Computed values

Calculations on a surface O atom (bonded to H and Si, and to Si of the adsorbate; donating an H bond to O; 0.3 Å below the adsorbate-free surface's top heavy atom) beside intact adsorbed SiH2 on α-cristobalite SiO2(101) with 4.9 single silanols per nm² (coverage 0.61 per nm²) with HSE06 ΔSCF on r2SCAN+rVV10 geometries (remark: its lab check passed, but had no case like this; at best metastable, as a reacted form is lower) yield an E$_{B}$(O 1s) (adsorbate-free surface E$_{vac}$ = 0, calibrated to one experimental line) of 539.77 eV and an O 1s BE shift from the substrate signal of 1.82 eV.